Calculated properties

We ran LDA on LaRuC2 (space group Amm2) (on the lattice of LaCoC2) and found that its electronic density of states near the Fermi level (within about 0.2 eV) is 0.432 states/eV per atom and its mean magnitude of the group velocity on the Fermi surface is 3.976 10⁵ m/s. We ran HSE06 on Ir2TaTi (space group Pm) (same cell size and shape as ZrTaIr2) and found that its electronic density of states near the Fermi level (within about 0.2 eV) is 0.552 states/eV per atom and its mean magnitude of the group velocity on the Fermi surface is 3.711 10⁵ m/s.